DFT results

GFN1-xTB (tight binding) gives an isolated sheet of WMo₂S₆ (biaxially strained in plane by +1.5%) a calculated band gap of 1.14 eV.
GGA-PBEsol gives RuNiAl [Cmcm] a formation energy of -0.25 eV/atom.
HSE predicts that CaSbO₃ [R3̄] (strained +1.5% in shear between [112̄0] and [0001]) has a calculated smallest direct gap of 3.102 eV, a median energy of the optical transitions of 7.975 eV, an energy relative to the unstrained cell of 0.581 meV/atom and a shear stress of 0.898 GPa.
HSE06+D3(BJ) gives C₅H₁₂Cl₂N₄OZn [P1̄] (remark: doubtful) a hole mass (harmonic mean over directions) of 5.150 m_e.
rev-vdW-DF2 gives SnS [P2₁/m] (ε_biax = -1% in the (001) plane) an energy relative to the unstrained cell of 1.543 meV/atom and a mean in-plane stress, positive in tension of -0.993 GPa.
MS0 gives NpCl₃ [P6₃/m] a magnetic moment of 1.00 μB/atom.
GGA-PBEsol predicts that Ag2TiGaO4 [C2/m] has a formation energy of -1.65 eV/atom.
SevenNet-0 (machine-learned potential) gives MnFeIr₂Co₂In₂ [P4̄m2] (P4̄m2 atomic arrangement with 33% mixed pairs) a volume of 14.8 Å³/atom.
r²SCAN predicts that Ag3AsSe3 [R3c] has a hole mass (harmonic mean over directions) of 0.467 m_e.
DD-r2SCANH gives C2N2Se3 [Pnma] (at 1 GPa) a calculated band gap of 3.63 eV.
r²SCAN predicts that Sc4SnSiS2 [I-4m2] has an elastic constant C33 of 193.8 GPa, an elastic constant C44 of 32.78 GPa, a Poisson's ratio (Hill average) of 0.251, a longitudinal speed of sound in a polycrystal of 6.128 km/s, a transverse speed of sound in a polycrystal of 3.536 km/s and an elastic Debye temperature of 426.9 K.
GW (G0W0 from r2SCAN) gives V₂MoO₈ [Cmm2] (ε_biax = +2% in the (010) plane) a calculated smallest direct gap of 2.567 eV.
r²SCAN gives KLi₂Ag₃O₆ [C2/m] a mean distance from the Li site to its 10 nearest neighbours of 2.682 Å.
PET-OMAD-S (machine-learned potential) predicts that Al7N3P3As [Imm2] has a volume of 15.7 Å³/atom.
DFT-LDA gives MgCo₂Pb [P4/mmm] a volume of 14.0 Å³/atom.
HSE predicts that Ga₂BPAs₂ [Imm2] has a volume of 18.5 Å³/atom.
BLYP predicts that MoSn₂ [Fddd] has a density of states within about 0.4 eV of the Fermi level of 0.522 states/eV per atom.
r²SCAN gives ZnY2Pd3 [P4/mmm] (+2% biaxial strain in the (001) plane) (remark: doubtful: the k-mesh, or the interpolation on it, may be too coarse) a density of states within about 0.2 eV of the Fermi level of 0.475 states/eV per atom, an energy relative to the unstrained cell of 7.936 meV/atom and a mean in-plane stress, positive in tension of 3.216 GPa.
optPBE-vdW gives MnCo₅Ga₆ [Cmmm] (remark: doubtful: it includes the strain energy of another functional's geometry) a formation energy of -0.18 eV/atom.
vdW-DF3-opt2 gives C₁₀H₂Br₂O₂S₂ [C2/c] a hole mass (harmonic mean over directions) of 1.887 m_e.
vdW-DF3-opt2 gives W [Fd3̄m] (+2.25% (001) biaxial strain, out-of-plane dimension fixed) a calculated band gap of 0.00 eV. Measurements on unstrained W (phase not stated) find a band gap of 0 eV (a metal, no gap).
GGA-PBEsol predicts that MnFe₃N₄ [Pc] has a lattice constant a of 5.061 Å, a lattice constant b of 5.998 Å, a lattice constant c of 5.060 Å, a density of 6.307 g/cm³, a mean distance to the nearest neighbour of 1.795 Å and a β of the conventional cell of 107.3 °.
GGA-PBEsol gives PbHgSe2 [Pnma] a hole mass (harmonic mean over directions) of 0.347 m_e and an energy relative to the P3m1 structure of -0.35 meV/atom.
HSE predicts that In₅As₃S₃ [Pmm2] (+3.6% (010) biaxial strain, out-of-plane dimension fixed) has a calculated smallest direct gap of 0.924 eV, an energy relative to the unstrained cell of 19.96 meV/atom and a mean in-plane stress, positive in tension of 2.970 GPa.